First-principles data

gas-phase dissociation GeCl2(NHMe2) → GeCl(NHMe2) + Cl / r2SCAN-D4//ωB97X-D3(BJ) (remark: not checked against measurements) / D_0: 4.18 eV
gas-phase dissociation MoOCl(NMe2) → MoO(NMe2) + Cl / B2GP-PLYP-D3(BJ)//ωB97X-D3(BJ) (remark: not checked against measurements; a ground state's spin is unsure) / D_0: 4.50 eV
Te–H bond in gas-phase TeH / PBE0-D3(BJ)//ωB97X-D3(BJ) (remark: not checked against measurements) / D_0: 2.71 eV
the gas-phase dissociation InS → In + S / r2SCAN-D4//ωB97X-D3(BJ) (remark: not checked against measurements) / D_0: 3.22 eV
cleavage of the SI2–O bond in gas-phase SOI2 / r2SCAN-D4//ωB97X-D3(BJ) (remark: not checked against measurements) / D_0: 4.23 eV
the gas-phase dissociation BF2(OH2) → BF(OH2) + F / r2SCAN-D4//ωB97X-D3(BJ) (remark: not checked against measurements; a ligand is only loosely held, with no true bond) / D_0: 5.46 eV
the gas-phase dissociation BMe2(OAc) → BMe(OAc) + CH3 / ωB97M-V//ωB97X-D3(BJ) (remark: not checked against measurements) / D_0: 3.55 eV
gas-phase dissociation InMe(OMe)2 → InMe(OMe) + OCH3 / ωB97M-V//ωB97X-D3(BJ) (remark: not checked against measurements) / D_0: 3.06 eV
cleavage of the FeCl–O bond in gas-phase FeOCl / ωB97M-V//ωB97X-D3(BJ) (remark: not checked against measurements; unsure, as CCSD(T) disagrees; a ground state's spin is unsure) / D_0: 4.43 eV
the gas-phase dissociation Ir(CO) → Ir + CO / r2SCAN-D4//ωB97X-D3(BJ) (remark: not checked against measurements) / D_0: 3.14 eV
cleavage of the ZrHF2–F bond in gas-phase ZrHF3 / r2SCAN-D4//ωB97X-D3(BJ) (remark: not checked against measurements) / D_0: 6.84 eV
loss of OH from LaI2(OH) to give LaI2 in the gas phase / PBE0-D3(BJ)//ωB97X-D3(BJ) (remark: not checked against measurements) / D_0: 5.37 eV